Computed values

| formula | space group | theory | result |
|---|---|---|---|
| β-IrSn4 | - | PBE | net magnetic moment 0.00 μB/atom |
| MnCrSbO6 | P312, trigonal | PBE | density 5.76 g/cm³; energy above competing phases 82 meV/atom; cohesive energy 4.82 eV/atom |